When the reaction N-H* + AlMe2(OiPr) → N-AlMe(OiPr)* + CH4 (first ligand exchange) on (0001) surface of β-Si3N4 covered by 6.0 NH2 and 6.0 NH per nm² (1.50 nm² supercell) is calculated with r²SCAN+rVV10, the d_Al-N (new bond, final state) is 1.77 angstrom.
We ran r²SCAN+rVV10 on the reaction N-H* + AlCl3 → N-AlCl2* + HCl (first ligand exchange) on SiO2(101) (α-cristobalite, 4.9 NH2/nm²) (1.63 nm² supercell) (remark: the surface is metastable, as it has a lower form) and found that its d_Al-N (new bond, final state) is 1.80 angstrom.